{"compound": "amorphous Al2O3 with 7.2 OH/nm²", "system": "trimethylaluminium adsorbed on a full inhibitor layer of aniline (bound by aniline + OH* → C6H6N* + H2O; 4.5 per nm²), 1.11 nm² cell", "method": "ωB97M-V//r2SCAN+rVV10", "remark": "not checked against measurements; one patch of a glass that a learned potential made; the slab has a lower form", "molecular adsorption energy (negative if bound) [eV]": -0.52}